Calculated properties

Calculations on gaseous SbMe2(NEt2) (name: (diethylamido)dimethylantimony) with CCSD(T)//ωB97X-D3(BJ) (remark: not checked against measurements) yield a vertical ionization energy of 7.69 eV and an adiabatic ionization energy of 7.16 eV.
With r2SCAN+rVV10, we obtain for the reaction AsH3(g) + Cl* → AsH2* + HCl(g) (exchange with a surface group; the molecule's H atom bonds to the surface group's Cl atom, and the rest of the molecule stays on the surface) at a surface Ga atom at the trench's edge on β2(2×4) GaAs (001) slab with an otherwise bare surface (neighbouring As capped by H, 2.55 nm² simulation cell) (remark: not checked against measurements) an adsorption energy before reaction (negative if bound) of -0.75 eV, a reaction energy (from the separated reactants to the separated products) of 0.47 eV, a reaction energy (from the separated reactants to the adsorbed products, before desorption) of 0.07 eV and a desorption energy of the gaseous product of 0.40 eV.
Calculations on the reaction Al(CH3CH(CH2)CH3)3* → Al(CH3CH(CH2)CH3)2* + CH3CH(CH2)CH3* on Al/Cu-terminated η2-CuAl(001) (axes b < c < a) with harmonic transition-state theory on r2SCAN+rVV10//rev-vdW-DF2 (remark: the same calculation in rev-vdW-DF2 missed its lab check on barriers; a pose with a barely broken bond is lower) yield a log10 of the forward rate constant in s⁻¹ (200 °C) of 10.0, a log10 of the forward rate constant in s⁻¹ (300 °C) of 10.4 and a log10 of the forward rate constant in s⁻¹ (400 °C) of 10.7.
Calculations on SiHI2 adsorbed on Si-terminated Mo3Si(110) precovered with 11.8 Si per nm² (1.35 nm² cell) with RPBE//rev-vdW-DF2 (remark: the same calculation in rev-vdW-DF2 missed its lab check on clean surfaces; an adsorbed state may be short-lived) yield a change in adsorption energy from the clean surface (positive if weaker) of 0.65 eV.
Calculations on a loss peak (mostly the N-H stretch of weakly hydrogen-bonded NH bonded to three Al) in the infrared difference spectrum (after less before, reacting groups only, field normal to the surface, 20 cm-1 line width) of the step N-H* + N-Hf(NH2)3* → (N)2Hf(NH2)2* + NH3 (earlier: HfCl4 binds at N-H and loses Cl as HCl, then NH3 replaces the grafted group's Cl with NH2, releasing HCl (three times)) on AlN(10-10) fully covered with Al–NH2 and N–H groups (one adsorbate per top-layer Al or N) (in-plane cell area of 0.9 nm²) with r2SCAN+rVV10 (remark: the product may have lower forms) yield a harmonic wavenumber of 3377 cm-1.
Calculations on a Cl atom (bonded to Si, and to Zr of the surface; accepting an H bond from O) of intact adsorbed SiH2Cl2 on hydroxylated monoclinic ZrO2(-111) surface (4.5 bridging OH/nm²) (adsorbate coverage of 0.75 per nm²) with r2SCAN+rVV10 (remark: at best metastable, as a reacted form is lower; a bond of the surface opens) yield a bond length Cl-Si of 2.37 Å, a bond length Cl-Zr (to the surface) of 2.83 Å, a hydrogen-bond length from H to its acceptor (accepted from O) of 2.31 Å and a height above the adsorbate-free surface's top heavy atom of 1.1 Å.
Calculations on Si–O bond cleavage in SiF3-OSi(OH)3 (SiO2 cluster model) by acetic acid in aqueous solution (with 3 extra explicit water molecules and 1 M etchant, via an associative route other than the lowest route identified) with PBE0-D3(BJ)/SMD//B3LYP-D4 (remark: this method missed its lab check) yield a Gibbs energy barrier at 25 °C (largest rise from the reactants or any minimum reached first) of 58.5 kJ/mol.
Calculations on Mg migration by the interstitial mechanism in zinc-blende AlAs (F-43m) (path: the lowest for long-range travel, charge +2) with r2SCAN (remark: not checked against measurements) yield a lowest principal value of the saddle's elastic dipole less the ground state's orientation average (positive if it expands the crystal) of -1.9 eV, a middle principal value of the saddle's elastic dipole less the ground state's orientation average (positive if it expands the crystal) of 3.2 eV and a highest principal value of the saddle's elastic dipole less the ground state's orientation average (positive if it expands the crystal) of 3.2 eV.
Calculations on a Si dangling bond (backed by one Ge, one O and one Si) near the interface of HfO2/SiO2 on Si0.75Ge0.25(001) strained to Si (0.6 Å into the Si0.75Ge0.25 from interface 1, the upper (001) face of Si0.75Ge0.25 against SiO2, total charge +1, reaction: Si-H → H in one of that atom's back bonds) with r2SCAN (remark: one path at one site in one model; the end is hardly a minimum; the same calculation in HSE06 missed its lab check) yield a reverse barrier of 0.00 eV.
With HSE06, we obtain for a C atom occupying a S lattice site in 2H-S2W (net spin moment: 0 μB for charge 0, 1 μB for charge -1) (remark: such values missed their lab check) an emission width at 0 K (electron capture at charge 0) of 0.14 eV and an emission width at 0 K (hole capture at charge -1) of 0.12 eV.
With LAK on r2SCAN geometries, we obtain for an O atom (bonded to 2 In and 1 Ga; 3.13 Å from the defect) at an O vacancy (charge 0; the missing O was bonded to 1 In and 2 Ga; nearest metals Ga at 1.6 Å, In at 1.7 Å, Ga at 2.8 Å, Ga at 3.2 Å and Ga at 3.6 Å) in amorphous mixed oxide of indium, gallium and zinc in the atomic proportions 2:3:1 (remark: such values missed their lab check; a learned potential made the glass; includes a lasting rearrangement of the glass) a quadrupole coupling C_Q of ¹⁷O of 5.13 MHz.
Calculations on Al on Ga's site next to a vacancy of O in beta-Ga2O3 (C2/m) (on the O site with 3 Ga neighbours at a mean 1.91 Å and the Ga site with 6 O neighbours at a mean 2.00 Å, net spin 0 μB at charge +2 and 1 μB at charge +1, in a metastable form at charge +2) with HISS (remark: one charge is never the lowest (negative U); the pair isn't bound at some charges; the host also self-traps holes; such values missed their lab check) yield a vertical emission energy if radiative (hole capture at charge +1) of 1.90 eV.
Calculations on wurtzite ZnO with Ca on 16.7% of the cation sites (stress-free, one quasi-random Zn40Ca8O48 cell, lowest unconstrained path found for polarization reversal in 48 formula units) with r2SCAN+rVV10 yield a volume per cation site (at the transition state) of 25.07 Å³, a c/a ratio (at the transition state) of 1.519 and a calculated band gap (at the transition state) of 1.72 eV.
With DD-RSH-CAM, we obtain for a Nb atom occupying an Al lattice site in YAG (Al5O12Y3) (Wyckoff 16a site, 6-fold coordinated by O, mean neighbour distance 1.92 Å) (remark: less sure for a partly filled d or f shell; the carriers may be the host's own; a charge may not be stable; the host's gap may be too wide) a transition level above valence band (-1/-2) of 7.60 eV and a transition level below conduction band (-1/-2) of 0.48 eV.
Calculations on oxygen vacancy near the interface of (110)-oriented GaAs with HfO2 (located 4.2 Å into the amorphous HfO2 film from interface 1, the upper (110) GaAs surface, bonded to 4 Hf atoms) with HSE06 (remark: one site in one model) yield a net spin moment (charge state -2) of 0.00 μB, a shortest distance across the vacancy, Hf-Hf (charge state -2) of 3.07 Å and a largest Hirshfeld spin of one atom, on Hf (charge state -2) of 0.13 μB.
Calculations on a metal with a share of the trapped electrons at interstitial H (charge -1; with two electrons trapped on metals) in amorphous In-Zn oxide (In:Zn = 1:2) with LAK on r2SCAN geometries (remark: such values missed their lab check, which had only other elements; a learned potential made the glass; most sites may ionize in a larger cell; most sites include a lasting rearrangement of the glass; most sites are probably less stable than at charge +1) yield a size of the quadrupole coupling C_Q of ¹¹⁵In (mean over the 4 sites where it's bonded to 5 O) of 149 MHz.